DFT-PBEsol run on ScTaPd6 in Cmmm finished: formation energy = -0.71 eV/atom
r2SCAN-L run on cubic Mn3Ga in Fm-3m, (111) biaxial strain, ε = +2% finished: density of states N(E) averaged over approximately EF ± 0.2 eV = 0.632 states/eV per atom, average Fermi velocity = 2.223 10⁵ m/s, largest local magnetic moment (spin contribution) = 3.170 Bohr magnetons [observed: unstrained Mn3Ga (D0_22, I4/mmm): ordered moment 3.29 μB (for Mn, 2b site, total magnitude, tilted 21 deg from c-axis, neutron diffraction)]
MACE-MPA-0 (machine-learned potential) run on V2CSn in Ama2 finished: volume = 15.8 Å³ per atom
DFT (LDA) run on BiHfZr2N4 in P2/m finished: theoretical band gap Eg = 0.00 eV